Simulation summary

* β-Si3N4(0001) with surface densities of 6.0 nm⁻² for NH2 and 6.0 nm⁻² for NH, gain peak (mostly the scissor of NH2 bonded to Si) in the infrared difference spectrum (after less before, reacting groups only, field normal to the surface, 20 cm-1 line width) of the step N-HfCl(NH2)2* + NH3 → N-Hf(NH2)3* + HCl (earlier: HfCl4 binds at N-H and loses Cl as HCl, then NH3 replaces the grafted group's Cl with NH2, releasing HCl (twice)), 1.5 nm² cell: r2SCAN+rVV10 (remark: not checked against measurements; the product may have lower forms) ΔIIR gained per cell (equal-height single line) 84 km/mol
* (2×1)-O on W(110), 0.5 ML, threefold hollow adsorption, gain peak (mostly the rock of CH3 bonded to N) in the infrared difference spectrum (after less before, reacting groups only, field normal to the surface, 20 cm-1 line width) of the step SiMe3(NMe2) → SiMe3* + NMe2*, 1.1 nm² cell: r2SCAN+rVV10 (remark: not checked against measurements; the product may have lower forms) ΔIIR gained per cell (equal-height single line) 2.4 km/mol
* hydroxylated (101) face of α-cristobalite SiO2 with 4.9 OH nm⁻² present as single silanols, gain peak (mostly the O-H stretch of hydrogen-bonded OH bonded to Si) in the infrared difference spectrum (after less before, reacting groups only, field normal to the surface, 20 cm-1 line width) of the step O-H* + HfCp2Cl2 → O-Hf(C5H5)2Cl* + HCl, 1.6 nm² cell: r2SCAN+rVV10 (remark: not checked against measurements; the product may have lower forms) ΔIIR gained per cell (equal-height single line) 160 km/mol
* Ir(111), with a quarter layer of O in fcc hollows (2×2), gain peak (mostly the C-C stretch of CH bonded to two C and Ru) in the infrared difference spectrum (after less before, reacting groups only, field normal to the surface, 20 cm-1 line width) of the step RuCp2 → C10H9Ru* + H* (RuCp2 dissociates at a C-H bond of a ring), 1.0 nm² cell: r2SCAN+rVV10 (remark: not checked against measurements; the product may have lower forms) ΔIIR gained per cell (equal-height single line) 3.9 km/mol
* bare Al(111), gain peak (mostly the antisymmetric C-H stretch of CH3 bonded to N; the highest in wavenumber of 5 such) in the infrared difference spectrum (after less before, reacting groups only, field normal to the surface, 20 cm-1 line width) of the step Hf(NMe2)4 → Hf(NMe2)3* + NMe2*, 1.1 nm² cell: r2SCAN+rVV10 (remark: not checked against measurements; the product may have lower forms) ΔIIR gained per cell (equal-height single line) 5.8 km/mol
* Si(100)-(2×1), with one H on each dimer atom, gain peak (mostly the antisymmetric deformation of CH3 bonded to O) in the infrared difference spectrum (after less before, reacting groups only, field normal to the surface, 20 cm-1 line width) of the step Si-H* + SiPh(OMe)3 → Si-SiPh(OMe)2* + MeOH, 1.2 nm² cell: r2SCAN+rVV10 (remark: not checked against measurements; the product may have lower forms) ΔIIR gained per cell (equal-height single line) 4.5 km/mol
* Ge(100)-p(2×2) (clean, buckled dimers), gain peak (mostly the C-H stretch of CH3 bonded to N) in the infrared difference spectrum (after less before, reacting groups only, field normal to the surface, 20 cm-1 line width) of the step SiMe3(NMe2) → SiMe3* + NMe2*, 1.3 nm² cell: r2SCAN+rVV10 (remark: not checked against measurements; the product may have lower forms) ΔIIR gained per cell (equal-height single line) 34 km/mol
* bare Au(111) surface, gain peak (mostly the symmetric C-H stretch of CH3 bonded to Si) in the infrared difference spectrum (after less before, reacting groups only, field normal to the surface, 20 cm-1 line width) of the step SiMe3(NMe2) → SiMe3* + NMe2*, 1.2 nm² cell: r2SCAN+rVV10 (remark: not checked against measurements; the real surface's full reconstruction is left out; the product may have lower forms) ΔIIR gained per cell (equal-height single line) 39 km/mol